At the r2SCAN meta-GGA level, 4H-carborundum [P6₃mc] (remark: doubtful: it includes the strain energy of another functional's geometry) shows a structural energy difference relative to the R3m form of -522.3 meV per atom.